DFT results

formula  space group  system  method  remark  result
beta-Si3N4  P63/m  Cr on Si's site, charge -1, spin 3/2, about Cs symmetry, nucleus: Si with 4 N at 1.66 to 1.74 Å, 2.97 Å from the atom with the most spin, mean of 2 alike  HSE06  the isotropic part lacks core polarization  isotropic HFCC of ²⁹Si -6.37 MHz; b(²⁹Si) (A∥ = a + 2b) 0.47 MHz
monoclinic HfO2  -  interstitial cobalt, charge +1, spin 1, about Ci symmetry, nucleus: O with 1 Co at 2.00 Å and 3 Hf at 2.09 to 2.17 Å, 2.0 Å from the atom with the most spin, mean of 2 alike  r²SCAN on HSE06 geometries  in a test radical the isotropic part was over 25% off the all-electron value  ¹⁷O isotropic hyperfine coupling constant -14.1 MHz; ¹⁷O dipolar hyperfine coupling T (A∥ = a_iso + 2T) -3.40 MHz
Os  No. 194  freestanding [2-1-10]-oriented nanowire, 1.23 nm in diameter,, 23 atoms per period  PBEsol on rescaled r²SCAN geometries  not checked against measurements  formation energy per atom relative to the parent bulk crystal at 0 K 1.122 eV atom⁻¹; surface excess energy based on nominal area at 0 K 3.95 J/m2
the gas-phase dissociation Sn(OH)(dmamp) → Sn(OH) + dmamp  -  dmamp: 1-dimethylamino-2-methyl-2-propoxo  r²SCAN-D4//ωB97X-D3(BJ)  not checked against measurements  energy required to break the bond at T = 0 K 3.88 eV
amorphous In-Ga-Zn oxide (In:Ga:Zn = 3:1:2)  -  O atom (bonded to 3 In and 1 Zn at 2.09 to 2.16 Å), defect-free, quenched sample 7  HSE06 on r²SCAN geometries  such values missed their lab check; a learned potential made the glass  oxygen-17 quadrupolar coupling C_Q 3.24 MHz
otherwise H-covered Si(001)-2×1  -  reaction Si2H5* + H* → SiH2* + SiH4(g) (elimination from an adsorbed fragment; the group's SiH3 leaves with the other site's H) at neighbouring atoms of two dimers in one row (Ge-Si2H5 and Ge-H), 2.36 nm² cell  transition-state theory on rev-vdW-DF2//r²SCAN+rVV10  not checked against measurements  log10 of k in 1/s for the activated step at a temperature of 400 °C -2.3; log10 of k in 1/s for the activated step at a temperature of 600 °C 1.4; log10 of k in 1/s for the activated step at a temperature of 800 °C 3.8; log10 of k in 1/s for the activated step at a temperature of 1000 °C 5.4
Pd monomer on W(110)  -  -  RPBE  the same calculation in r2SCAN+rVV10 missed its lab check on barriers  activation energy for adatom hopping along the easiest direction 0.443 eV
fcc Au(111) / bcc W(110) junction  -  bottom-to-top order, commensurate at 14:15 surface unit cells, ≤1.3% strain, close-packed directions aligned  r2SCAN  an idealized interface  bottom Au net Bader charge per unit interface area -4.1 e/nm²; σ_Bader(W, top) 4.1 e/nm²